Computed values

- trigonal AcO6ScW (P-31c): DFT-r2SCAN minimum tungsten–oxygen bond distance d_min 1.92 Å, minimum scandium–oxygen bond distance d_min 2.09 Å, minimum actinium–oxygen bond distance d_min 2.54 Å
- orthorhombic AlCo2Gd6 (Immm): DFT-r2SCAN shortest Co–Co bond length 2.20 Å, minimum gadolinium–cobalt bond distance d_min 2.79 Å, minimum gadolinium–aluminum bond distance d_min 3.07 Å
- C9H11Cu2N15 (P-1): r2SCAN+rVV10 minimum nitrogen–hydrogen bond distance d_min 1.02 Å, minimum carbon–hydrogen bond distance d_min 1.07 Å, shortest N–N bond length 1.14 Å, minimum carbon–nitrogen bond distance d_min 1.33 Å, minimum copper–nitrogen bond distance d_min 1.95 Å
- orthorhombic C2H9GeNO (Pnma): r2SCAN+rVV10 minimum hydrogen–carbon bond distance d_min 1.09 Å, minimum nitrogen–carbon bond distance d_min 1.45 Å, minimum nitrogen–oxygen bond distance d_min 1.45 Å, minimum hydrogen–germanium bond distance d_min 1.52 Å
- monoclinic Al2Ga4Sc3 (C2/m): DFT-r2SCAN minimum gallium–aluminum bond distance d_min 2.50 Å, minimum scandium–gallium bond distance d_min 2.87 Å
- 12H-Ba6Cr2Na2O17Ru2: DFT-r2SCAN minimum chromium–oxygen bond distance d_min 1.67 Å, minimum ruthenium–oxygen bond distance d_min 1.88 Å, minimum sodium–oxygen bond distance d_min 2.25 Å, minimum barium–oxygen bond distance d_min 2.63 Å
- orthorhombic Cu2GaLaNi (Imm2): DFT-r2SCAN minimum nickel–gallium bond distance d_min 2.41 Å, minimum nickel–copper bond distance d_min 2.44 Å, minimum lanthanum–nickel bond distance d_min 3.11 Å
- orthorhombic lithium zinc vanadate (LiZnVO4) (Imma): DFT-r2SCAN minimum vanadium–oxygen bond distance d_min 1.70 Å, minimum lithium–oxygen bond distance d_min 2.05 Å, minimum zinc–oxygen bond distance d_min 2.08 Å
- tetragonal Co4GaGe3Sc2 (P-4m2): DFT-r2SCAN minimum cobalt–germanium bond distance d_min 2.27 Å, minimum cobalt–gallium bond distance d_min 2.37 Å, minimum scandium–cobalt bond distance d_min 2.91 Å
- SrCaPdAu (Amm2): DFT-r2SCAN minimum palladium–gold bond distance d_min 2.82 Å, minimum calcium–gold bond distance d_min 3.13 Å, minimum strontium–palladium bond distance d_min 3.13 Å
- trigonal Co8MgNb3 (P3m1): DFT-r2SCAN shortest Co–Co bond length 2.36 Å, minimum niobium–cobalt bond distance d_min 2.79 Å, minimum magnesium–cobalt bond distance d_min 2.80 Å
- rhombohedral InPY2 (R-3m): r2SCAN+rVV10 minimum yttrium–phosphorus bond distance d_min 2.77 Å, minimum yttrium–indium bond distance d_min 3.24 Å
- C18H14ClN3 (P-1): r2SCAN+rVV10 minimum hydrogen–nitrogen bond distance d_min 1.02 Å, minimum carbon–hydrogen bond distance d_min 1.08 Å, minimum carbon–nitrogen bond distance d_min 1.33 Å, shortest C–C bond length 1.38 Å, minimum carbon–chlorine bond distance d_min 1.75 Å
- monoclinic Pt3Si2Y (C2/m): DFT-r2SCAN minimum platinum–silicon bond distance d_min 2.33 Å, minimum yttrium–silicon bond distance d_min 3.01 Å, minimum yttrium–platinum bond distance d_min 3.03 Å
- orthorhombic Ca2IrN2Ni (Pmmm): DFT-r2SCAN minimum nickel–nitrogen bond distance d_min 1.76 Å, minimum iridium–nitrogen bond distance d_min 1.86 Å, minimum calcium–nitrogen bond distance d_min 2.54 Å
- monoclinic Cl8CsPu2Tl (P2/m): r2SCAN+rVV10 minimum plutonium–chlorine bond distance d_min 2.66 Å, minimum thallium–chlorine bond distance d_min 3.18 Å, minimum cesium–chlorine bond distance d_min 3.35 Å